Q: What does GFN1-xTB (tight binding) give for rock-salt GaN (Fm-3m) (biaxial ε∥ = +0.75%, (110) plane)?
A: The E_strain is 0.898 meV/atom and the average in-plane stress (tensile positive) is 1.571 GPa.

Task: estimate the HSE12+SOC result for WCu3Al2 (P63/mmc).
Answer: density of electronic states g(E) within roughly 0.4 eV on either side of the Fermi level 0.243 states/eV per atom

Q: What does RS-DDH give for Cs2TlBr3 (Immm)?
A: The computed electronic band gap is 5.63 eV.

Q: What does r2SCAN give for Lu3CP (Cmcm) (on the lattice of Sc3CP)?
A: The bulk modulus B0 is 163 GPa.

Q: What does PET-OMAD-S (machine-learned potential) give for Ga5Sn2 (C2/m)?
A: The min. optical phonon freq. at Γ (imag. as negative) is 31.86 cm-1.

Task: estimate the MACE-MPA-0 (machine-learned potential) result for InBPAs (Pmn21).
Answer: Voigt–Reuss–Hill shear modulus 28.10 GPa, VRH Young's modulus 73.61 GPa, ν_VRH 0.310, HV (empirical estimate) 4.243 GPa, vL (polycrystal) 4.560 km s⁻¹ and speed of sound (shear waves, polycrystal) 2.394 km s⁻¹

Task: estimate the PBEsol result for Hg2ZnSTe2 (I-4m2) (remark: without LO-TO splitting).
Answer: highest-frequency Γ mode without LO–TO splitting 226 cm-1

Q: What does r2SCAN+D3(BJ) give for ZrNiAs (Cmcm) (biaxial ε∥ = -1.6%, (001) plane)?
A: The computed electronic band gap is 0.00 eV.

Task: estimate the PET-MAD-S 1.6 (machine-learned potential) result for Ti3TaIn2C2 (P3m1).
Answer: bulk modulus B0 124 GPa

Task: estimate the LDA result for Ni2Cu (P-3m1).
Answer: density of electronic states g(E) within roughly 0.2 eV on either side of the Fermi level 1.331 states/eV per atom, Fermi-surface average of vF 2.494 10⁵ m/s, DOS spin polarization near EF -64.01 %, highest spin magnetic moment among all atomic sites 0.437 Bohr magnetons, magneto-crystalline anisotropy energy per atom (positive values indicate an easy axis) -0.066 meV/atom and MAE per unit volume (positive for easy-axis anisotropy) -1.030 MJ/m³

Q: What does MACE-MPA-0 (machine-learned potential) give for ZnTiGeO5 (C2/c)?
A: The bulk modulus B0 is 135 GPa.

Task: estimate the WC result for Rb2LaInO4 (P2/m).
Answer: me* 0.31 m_e